Calculated properties

With r2SCAN+D3(BJ), we obtain for trigonal ZrTaSe2Te2 [P-3m1, no. 164] (pressure: 1 GPa) a DOS near EF (about ±0.2 eV) of 0.456 states/eV per atom.

With DFT-PBEsol, we obtain for rhombohedral Sc3Hf2N4 [R-3m, no. 166] (-1% strain applied along the [0001] axis) a DOS near EF (about ±0.2 eV) of 0.322 states/eV per atom, an energy difference ΔE with respect to the unstrained lattice of 1.114 meV per atom and a uniaxial tensile stress (negative in compression) of -2.935 GPa.

With TM, we obtain for tetragonal La2PdZnSb2O2 [P-4m2, no. 115] (in the unit cell of La2PdZnAs2O2) a DOS near EF (about ±0.2 eV) of 0.390 states/eV per atom.

Calculations on cubic BaTaO3 [Pm-3m, no. 221] (in the unit cell of BaPuO3) with DFT-PBEsol yield a DOS near EF (about ±0.2 eV) of 0.308 states/eV per atom.

With HSE06+D3(BJ), we obtain for 1T-niobium(IV) sulfide [P-3m1, no. 164] a DOS near EF (about ±0.2 eV) of 0.422 states/eV per atom, a mean Fermi speed of 6.098 10⁵ m/s, an arithmetic mean of the Voigt and Reuss shear moduli of 50.36 GPa, a VRH Young's modulus of 118.3 GPa, an energy difference ΔE with respect to the P63/mmc phase of 32.27 meV per atom and a Hill-averaged Poisson ratio of 0.175.

With MVS, we obtain for orthorhombic GeSi6C [Amm2, no. 38] a DOS near EF (about ±0.2 eV) of 0.050 states/eV per atom.

With DFT (LDA), we obtain for hexagonal NiAuPd3Ga [P-6m2, no. 187] a DOS near EF (about ±0.2 eV) of 0.608 states/eV per atom.

Calculations on trigonal Co3AuAl4 [P3m1, no. 156] with PBEsol+SOC yield a DOS near EF (about ±0.2 eV) of 0.826 states/eV per atom, a largest on-site spin moment of 1.406 μB and a largest absolute orbital contribution to an atom's magnetic moment of 0.084 μB.

Calculations on tetragonal TaNb7 [I4/mmm, no. 139] with DFT (LDA) yield a DOS near EF (about ±0.2 eV) of 1.485 states/eV per atom.

With DFT (r2SCAN), we obtain for Pb2HgSTe2 [I4/mmm] (at 4.5 GPa) a DOS near EF (about ±0.2 eV) of 0.084 states/eV per atom.

Calculations on monoclinic ZrTi2VC4 [C2/m, no. 12] with revTPSS yield a DOS near EF (about ±0.2 eV) of 0.287 states/eV per atom.

With WC, we obtain for V4PbC2As [P-6m2] a DOS near EF (about ±0.2 eV) of 0.713 states/eV per atom.